Calculated properties

According to r2SCAN, He_{i} in TiC (space group Fm-3m) (another low site, He takes a site of C and pushes that atom out, He next to 6 Ti and 4 C, host C displaced off the lattice sites, 0.43 Å from the nearest ideal C site) has a closest He-Ti contact of 2.14 Å and a closest He-C contact of 2.51 Å.